Task: estimate the rev-vdW-DF2//r2SCAN+rVV10 result for the reaction O-[C4H12NSi]* + Hf(OiPr)4 → O-Hf(OiPr)3* + [C4H12NSi]OiPr (Hf(OiPr)4 = tetraisopropoxohafnium) at a full inhibitor layer of bis(dimethylamino)dimethylsilane (bound by SiMe2(NMe2)2 + H* → SiC4H12N* + C2H7N; 1.7 per nm²) on amorphous HfO2 with 6.7 OH/nm² (1.19 nm² cell) (remark: not checked against measurements; one patch of a glass that a learned potential made).
Answer: energy of the transition state with respect to the separated reactants 1.25 eV, ΔE_r for forming the adsorbed products from the non-interacting reactants -0.67 eV and E(separated products) − E(separated reactants) -0.14 eV